Relaxed structures from a DFT study of N on C's site at the Si core of the 30° Shockley partial in SiC (F-43m)

They can include metastable forms and reference structures, such as a clean host or a free molecule. Learned potentials proposed many of the starting structures, and made any amorphous part.

The defect in the dipole's cell (C287NSi288, charge +1), relaxed in r2SCAN:
576
Lattice="16.4965 -15.1155 0.7512 15.6266 15.1155 -0.6638 0 0 12.3218" pbc="T T T"
C 9.612 7.23 -0.273
Si 20.344 5.345 -0.167
C 20.317 7.225 -0.173
Si 11.398 7.859 -0.189
Si 22.093 7.86 -0.229
C 11.424 9.748 -0.168
C 16.852 2.201 -0.054
Si 13.276 2.822 -0.09
Si 18.62 2.827 -0.08
C 13.232 4.73 -0.142
C 18.572 4.714 -0.124
Si 15.004 5.313 -0.122
N 14.988 7.224 -0.131
Si 16.79 7.859 -0.128
C 16.757 9.722 -0.104
Si 13.212 10.375 -0.107
Si 18.552 10.36 -0.124
C 18.565 12.242 -0.072
Si 11.669 0.3 0.041
Si 16.935 0.309 0.031
C 13.269 12.258 -0.037
Si 15.068 12.899 -0.018
C 9.976 -0.36 0.115
Si 9.989 -2.252 0.229
Si 20.632 -2.188 0.179
C 22.52 -5.332 0.318
C 24.322 -2.76 0.334
Si 8.254 -4.815 0.366
Si 24.313 -4.679 0.387
C 8.273 -2.994 0.36
C 6.461 -5.392 0.452
Si 4.706 -2.235 0.547
Si 26.147 -2.172 0.653
C 4.735 -0.339 0.658
Si 3.049 0.319 0.744
C 31.684 -0.324 0.844
Si 29.929 0.318 0.897
C 3.238 2.21 0.914
C 26.304 -0.286 0.955
Si 5.059 2.821 0.975
Si 26.524 2.894 1.136
C 5.1 4.714 1.058
C 26.545 4.765 1.169
Si 6.904 5.32 1.19
Si 8.707 7.875 1.241
C 7.369 -0.502 1.259
C 8.787 2.147 1.317
C 24.751 2.348 1.256
C 10.528 4.704 1.328
Si 22.996 5.388 1.286
C 22.981 7.256 1.294
Si 10.565 2.808 1.386
Si 21.273 2.845 1.401
C 15.898 4.729 1.419
C 21.234 4.729 1.364
Si 12.311 5.33 1.387
Si 17.683 5.335 1.415
C 12.321 7.224 1.353
C 17.638 7.221 1.4
Si 14.081 7.86 1.425
Si 19.434 7.853 1.376
C 14.113 9.727 1.42
C 19.427 9.729 1.398
C 23.087 -0.309 1.49
C 14.18 2.199 1.473
C 19.515 2.206 1.465
Si 15.949 2.823 1.471
Si 15.896 10.373 1.453
C 15.933 12.256 1.508
Si 17.722 12.895 1.497
C 12.525 -0.324 1.619
C 17.844 -0.316 1.583
Si 9.001 0.269 1.571
Si 14.279 0.307 1.583
Si 19.6 0.319 1.551
Si 24.727 0.529 1.592
C 14.402 -12.904 1.692
Si 16.186 -12.272 1.672
C 16.232 -10.382 1.731
Si 18.018 -9.755 1.743
Si 16.22 -4.72 1.738
C 16.172 -2.833 1.688
Si 12.609 -2.211 1.706
Si 17.942 -2.203 1.684
Si 12.691 -9.737 1.779
C 12.69 -7.857 1.797
C 18.033 -7.864 1.765
Si 14.465 -7.232 1.765
Si 19.82 -7.238 1.8
C 14.446 -5.347 1.753
C 19.811 -5.346 1.781
Si 10.888 -4.735 1.816
Si 21.597 -4.711 1.829
C 10.855 -2.852 1.78
C 21.556 -2.822 1.764
Si 7.359 -2.303 1.84
Si 23.333 -2.157 1.785
C 23.418 -7.885 1.919
Si 9.136 -7.247 1.896
C 9.123 -5.379 1.909
C 25.221 -5.33 1.964
Si 5.577 -4.763 2.008
C 5.588 -2.893 2.036
Si 27.022 -4.723 2.113
Si 5.798 0.274 2.114
C 27.066 -2.834 2.188
Si 28.882 -2.215 2.263
C 2.19 -0.328 2.277
Si 0.443 0.316 2.327
C 29.031 -0.324 2.415
Si 27.297 0.324 2.504
C 5.99 2.154 2.505
C 27.379 2.224 2.646
Si 25.661 5.385 2.731
Si 7.816 2.744 2.781
Si 23.891 2.948 2.825
C 7.815 4.665 2.766
C 23.875 4.8 2.815
Si 9.606 5.32 2.842
C 9.616 7.228 2.805
Si 22.093 7.868 2.85
C 22.163 2.226 2.941
C 13.219 4.707 2.939
Si 20.343 5.349 2.912
C 14.99 7.221 2.93
C 20.316 7.23 2.905
Si 11.405 7.858 2.894
C 11.423 9.75 2.911
Si 22.224 0.333 3.041
C 11.482 2.184 2.967
C 16.853 2.204 3.022
Si 13.263 2.815 2.994
Si 18.619 2.83 2.999
C 18.571 4.717 2.954
Si 14.997 5.331 2.964
Si 16.771 7.857 2.957
C 16.778 9.74 2.977
Si 13.214 10.37 2.977
Si 18.561 10.37 2.959
C 13.263 12.258 3.043
C 18.6 12.258 3.007
C 15.191 -0.319 3.128
C 20.485 -0.308 3.119
Si 11.584 0.3 3.134
Si 16.944 0.312 3.109
Si 15.059 12.899 3.065
C 17.06 -12.905 3.201
Si 18.857 -12.274 3.213
C 13.511 -2.84 3.245
C 18.853 -2.831 3.249
Si 15.271 -2.207 3.216
C 9.79 -0.343 3.216
Si 13.53 -12.265 3.252
C 13.567 -10.376 3.303
C 18.907 -10.384 3.283
Si 20.702 -9.762 3.339
Si 15.347 -9.749 3.281
C 15.355 -7.861 3.302
Si 11.802 -7.236 3.349
Si 17.136 -7.235 3.302
C 11.785 -5.358 3.341
C 17.12 -5.346 3.288
Si 13.552 -4.724 3.294
Si 18.901 -4.719 3.304
Si 9.944 -2.22 3.314
Si 20.628 -2.194 3.265
C 10.03 -7.866 3.409
C 20.723 -7.865 3.355
Si 22.517 -7.238 3.431
C 22.523 -5.329 3.398
C 24.331 -2.749 3.41
C 6.453 -5.374 3.533
Si 8.218 -4.736 3.452
Si 24.316 -4.676 3.467
C 8.178 -2.818 3.452
Si 4.769 -2.241 3.623
Si 26.178 -2.184 3.731
C 4.948 -0.349 3.714
Si 3.148 0.304 3.806
C 31.656 -0.324 3.929
C 26.42 -0.318 4.047
Si 29.907 0.319 3.987
Si 24.774 0.528 3.957
C 3.262 2.198 3.987
Si 5.074 2.81 4.048
C 5.106 4.709 4.131
Si 26.538 2.902 4.222
C 24.781 2.342 4.342
C 26.55 4.77 4.25
Si 6.906 5.319 4.266
Si 8.71 7.874 4.32
C 8.751 2.127 4.417
C 10.518 4.692 4.411
C 21.231 4.731 4.444
Si 22.992 5.391 4.373
C 12.304 7.221 4.443
C 22.978 7.257 4.374
C 19.51 2.207 4.545
Si 10.55 2.794 4.473
Si 21.267 2.847 4.484
C 15.902 4.712 4.505
Si 12.307 5.327 4.464
Si 17.677 5.339 4.496
C 17.654 7.223 4.486
Si 14.087 7.852 4.486
Si 19.432 7.851 4.46
C 14.108 9.738 4.509
C 19.427 9.728 4.483
Si 15.894 10.372 4.528
C 23.196 -0.272 4.596
Si 14.282 0.306 4.645
Si 19.588 0.32 4.64
C 14.182 2.195 4.55
Si 15.951 2.824 4.553
C 15.936 12.258 4.583
Si 17.724 12.898 4.568
C 12.532 -0.328 4.667
C 17.835 -0.315 4.667
C 14.395 -12.903 4.774
Si 16.181 -12.27 4.753
C 16.23 -10.381 4.812
Si 18.016 -9.751 4.823
C 18.033 -7.861 4.846
Si 14.466 -7.231 4.847
C 14.446 -5.347 4.836
Si 16.219 -4.72 4.82
C 10.855 -2.858 4.835
C 16.171 -2.833 4.771
C 21.573 -2.808 4.844
Si 12.609 -2.214 4.773
Si 17.939 -2.202 4.766
Si 8.928 0.261 4.823
Si 12.694 -9.734 4.861
C 12.691 -7.855 4.88
Si 19.821 -7.234 4.881
C 19.815 -5.341 4.862
Si 10.888 -4.739 4.883
Si 21.604 -4.704 4.91
Si 23.362 -2.139 4.873
C 23.42 -7.886 4.997
Si 9.135 -7.25 4.957
C 9.124 -5.383 4.954
C 25.221 -5.33 5.044
Si 5.574 -4.767 5.101
C 5.576 -2.901 5.149
Si 7.337 -2.297 5.102
Si 27.023 -4.725 5.198
C 27.062 -2.835 5.281
C 2.203 -0.324 5.321
Si 28.877 -2.211 5.351
Si 0.451 0.316 5.383
Si 5.721 0.291 5.367
C 29.007 -0.318 5.518
Si 27.251 0.336 5.604
C 5.957 2.178 5.604
C 7.34 -0.49 5.682
C 27.378 2.229 5.732
C 7.808 4.673 5.848
Si 25.656 5.388 5.811
Si 7.797 2.759 5.872
Si 23.896 2.907 5.893
C 23.878 4.779 5.89
Si 9.603 5.322 5.922
C 9.61 7.229 5.888
Si 22.091 7.861 5.932
C 11.499 2.185 6.045
C 22.159 2.227 6.016
C 13.222 4.71 6.019
C 18.569 4.716 6.036
Si 15.001 5.335 6.039
Si 20.34 5.347 5.994
C 14.988 7.223 6.029
C 20.318 7.226 5.988
Si 11.402 7.854 5.972
Si 16.768 7.853 6.032
C 11.425 9.747 5.993
Si 18.55 10.365 6.038
Si 22.257 0.344 6.104
C 16.851 2.199 6.106
Si 13.27 2.822 6.069
Si 18.617 2.83 6.081
C 16.772 9.737 6.057
Si 13.218 10.372 6.054
C 18.569 12.247 6.089
C 13.27 12.259 6.124
Si 15.068 12.9 6.143
C 15.173 -0.319 6.211
C 20.501 -0.302 6.182
Si 11.667 0.298 6.202
Si 16.934 0.311 6.192
C 17.064 -12.905 6.275
Si 13.528 -12.266 6.337
Si 18.861 -12.275 6.287
C 13.5 -2.836 6.327
C 18.856 -2.828 6.328
Si 15.264 -2.206 6.297
Si 20.632 -2.187 6.34
C 9.974 -0.363 6.276
C 13.568 -10.377 6.385
C 18.908 -10.385 6.358
Si 20.704 -9.767 6.415
Si 15.347 -9.749 6.362
C 15.356 -7.861 6.383
C 20.724 -7.868 6.434
Si 11.797 -7.232 6.43
Si 17.137 -7.234 6.383
C 11.776 -5.351 6.422
C 17.122 -5.346 6.368
Si 13.547 -4.721 6.375
Si 18.903 -4.717 6.384
Si 9.988 -2.253 6.39
C 10.021 -7.853 6.49
Si 22.518 -7.241 6.51
C 22.521 -5.332 6.479
Si 8.253 -4.816 6.527
Si 24.314 -4.68 6.548
C 8.273 -2.995 6.521
C 24.323 -2.76 6.495
C 6.462 -5.392 6.614
Si 4.707 -2.232 6.708
Si 26.149 -2.173 6.814
C 4.736 -0.337 6.819
Si 3.049 0.32 6.905
C 31.685 -0.323 7.005
C 26.305 -0.286 7.116
Si 29.93 0.317 7.058
C 3.238 2.21 7.075
Si 5.059 2.821 7.136
C 5.1 4.714 7.219
Si 26.524 2.894 7.297
C 26.544 4.765 7.329
C 7.368 -0.502 7.42
C 24.751 2.348 7.417
Si 6.904 5.319 7.35
Si 22.994 5.388 7.447
Si 8.709 7.874 7.402
C 8.785 2.145 7.478
Si 10.564 2.807 7.545
C 10.525 4.701 7.489
C 21.233 4.73 7.526
Si 12.31 5.331 7.54
C 12.306 7.224 7.527
C 22.979 7.256 7.456
Si 19.433 7.852 7.539
C 14.179 2.195 7.633
C 19.514 2.207 7.626
Si 15.949 2.824 7.634
Si 21.271 2.846 7.562
C 15.901 4.713 7.589
Si 17.677 5.339 7.576
C 17.655 7.224 7.569
Si 14.088 7.854 7.564
C 14.108 9.739 7.594
C 19.43 9.731 7.559
Si 15.894 10.373 7.606
C 17.843 -0.314 7.745
C 23.087 -0.309 7.651
Si 9.001 0.268 7.731
Si 14.278 0.307 7.743
Si 19.599 0.32 7.712
C 15.934 12.259 7.67
Si 17.722 12.897 7.657
Si 16.186 -12.272 7.833
C 16.172 -2.833 7.849
Si 17.941 -2.202 7.845
C 12.524 -0.325 7.78
Si 24.728 0.529 7.752
C 14.402 -12.904 7.853
C 16.232 -10.383 7.892
Si 18.018 -9.755 7.903
Si 12.691 -9.737 7.94
C 18.033 -7.864 7.926
Si 14.465 -7.232 7.926
C 14.446 -5.347 7.914
C 19.811 -5.346 7.942
Si 16.22 -4.72 7.899
C 10.854 -2.853 7.941
C 21.557 -2.822 7.925
Si 12.609 -2.211 7.867
Si 23.333 -2.158 7.945
C 12.69 -7.857 7.958
Si 19.82 -7.238 7.961
Si 10.887 -4.735 7.977
Si 21.597 -4.711 7.99
Si 7.359 -2.303 8.001
C 23.419 -7.885 8.081
Si 9.135 -7.248 8.057
C 9.123 -5.38 8.07
C 25.222 -5.331 8.126
Si 5.577 -4.762 8.168
C 5.589 -2.892 8.197
Si 27.024 -4.725 8.272
C 27.067 -2.835 8.35
Si 5.798 0.274 8.275
Si 28.884 -2.218 8.424
C 2.19 -0.326 8.438
Si 0.443 0.316 8.488
C 29.032 -0.326 8.577
Si 27.298 0.323 8.665
C 5.99 2.154 8.666
C 27.379 2.224 8.806
Si 7.816 2.744 8.941
C 7.815 4.665 8.928
Si 25.661 5.385 8.892
Si 23.891 2.948 8.985
C 23.875 4.8 8.976
Si 9.606 5.319 9.001
C 9.614 7.228 8.973
Si 11.404 7.857 9.05
Si 22.093 7.868 9.013
C 11.482 2.184 9.128
C 22.163 2.225 9.101
C 13.219 4.706 9.099
C 18.571 4.718 9.118
Si 14.997 5.33 9.115
Si 20.343 5.349 9.074
C 14.99 7.221 9.127
C 20.316 7.23 9.071
Si 16.772 7.858 9.108
C 11.422 9.749 9.077
C 16.778 9.741 9.136
Si 13.214 10.369 9.133
Si 18.562 10.371 9.115
Si 22.224 0.332 9.202
C 16.853 2.205 9.188
Si 13.263 2.815 9.15
Si 18.619 2.831 9.161
C 13.263 12.256 9.212
C 18.601 12.258 9.168
Si 15.059 12.898 9.224
C 15.191 -0.318 9.289
C 20.485 -0.309 9.279
Si 11.584 0.3 9.294
Si 16.943 0.312 9.272
C 17.06 -12.905 9.362
Si 13.53 -12.266 9.413
Si 18.857 -12.274 9.374
C 18.906 -10.384 9.445
Si 15.347 -9.749 9.442
C 17.12 -5.346 9.449
C 13.511 -2.84 9.406
C 18.853 -2.831 9.41
Si 15.271 -2.207 9.377
Si 20.628 -2.194 9.425
C 9.79 -0.343 9.377
C 13.567 -10.377 9.464
Si 20.702 -9.762 9.5
C 15.355 -7.861 9.463
C 20.723 -7.865 9.516
Si 11.802 -7.236 9.51
Si 17.136 -7.235 9.462
C 11.785 -5.358 9.502
Si 13.552 -4.724 9.455
Si 18.901 -4.719 9.465
Si 9.944 -2.22 9.474
C 10.031 -7.866 9.57
Si 22.516 -7.238 9.592
C 22.523 -5.329 9.559
Si 8.218 -4.736 9.613
Si 24.316 -4.676 9.627
C 8.179 -2.818 9.613
C 24.332 -2.749 9.571
C 6.453 -5.374 9.695
Si 4.769 -2.241 9.783
Si 26.178 -2.184 9.891
C 4.948 -0.349 9.875
Si 3.148 0.304 9.967
C 31.656 -0.325 10.091
Si 29.908 0.318 10.149
Si 24.774 0.527 10.117
C 3.262 2.198 10.149
C 26.42 -0.319 10.208
Si 5.074 2.81 10.209
C 5.106 4.709 10.292
Si 26.538 2.901 10.382
C 26.55 4.77 10.411
Si 6.906 5.319 10.427
C 24.781 2.342 10.503
Si 22.994 5.391 10.534
C 22.98 7.257 10.536
Si 8.707 7.875 10.482
C 8.752 2.128 10.578
Si 10.551 2.795 10.632
Si 21.269 2.846 10.645
C 10.52 4.694 10.573
C 21.232 4.73 10.606
Si 12.307 5.324 10.617
C 12.318 7.219 10.619
Si 14.079 7.859 10.625
Si 19.433 7.852 10.623
C 19.425 9.727 10.644
C 14.183 2.199 10.712
C 19.511 2.207 10.706
Si 15.951 2.823 10.717
C 15.899 4.729 10.674
Si 17.683 5.335 10.658
C 17.638 7.221 10.655
C 14.114 9.725 10.685
Si 15.897 10.373 10.681
C 15.936 12.255 10.745
Si 17.724 12.897 10.727
C 12.532 -0.326 10.828
C 17.836 -0.316 10.829
C 23.197 -0.272 10.757
Si 14.283 0.306 10.806
Si 19.589 0.319 10.801
C 14.395 -12.903 10.935
Si 16.181 -12.27 10.914
C 16.171 -2.833 10.932
Si 12.609 -2.214 10.934
Si 17.939 -2.203 10.928
C 16.229 -10.381 10.973
Si 18.016 -9.751 10.984
Si 12.694 -9.734 11.022
C 12.692 -7.855 11.041
C 18.033 -7.861 11.006
Si 14.466 -7.231 11.008
Si 19.821 -7.234 11.042
C 14.446 -5.346 10.997
C 19.815 -5.341 11.023
Si 10.889 -4.738 11.044
Si 16.219 -4.72 10.981
C 10.855 -2.857 10.997
C 21.573 -2.808 11.005
Si 23.362 -2.14 11.033
Si 8.929 0.261 10.984
Si 9.136 -7.25 11.118
C 9.124 -5.383 11.115
Si 21.603 -4.704 11.07
C 23.418 -7.886 11.159
C 25.219 -5.33 11.206
Si 5.575 -4.768 11.261
C 5.576 -2.902 11.31
Si 7.337 -2.297 11.263
Si 27.02 -4.724 11.358
C 27.061 -2.835 11.443
Si 28.876 -2.209 11.513
C 2.202 -0.325 11.482
Si 0.451 0.316 11.544
Si 5.721 0.291 11.528
C 29.007 -0.318 11.68
C 7.341 -0.49 11.843
Si 27.25 0.336 11.765
C 5.957 2.178 11.765
C 27.378 2.229 11.893
Si 7.797 2.759 12.033
C 7.81 4.673 12.009
Si 25.657 5.388 11.972
Si 23.896 2.907 12.054
C 23.879 4.779 12.051
Si 9.603 5.322 12.084
C 11.504 2.193 12.206
C 22.16 2.227 12.177
C 20.502 -0.303 12.343
Si 22.258 0.344 12.264
C 17.064 -12.906 12.436
Si 18.861 -12.275 12.448
C 15.174 -0.318 12.372
Si 13.528 -12.266 12.497
C 13.568 -10.377 12.546
C 18.908 -10.385 12.519
Si 15.347 -9.749 12.523
C 15.356 -7.862 12.543
Si 17.137 -7.234 12.543
C 17.122 -5.346 12.529
Si 13.547 -4.721 12.535
Si 18.903 -4.718 12.545
C 13.5 -2.835 12.488
C 18.857 -2.829 12.488
Si 15.265 -2.206 12.458
Si 20.704 -9.767 12.576
C 20.723 -7.868 12.595
Si 11.798 -7.232 12.591
C 11.776 -5.351 12.583
C 10.022 -7.853 12.651
Si 22.516 -7.24 12.672
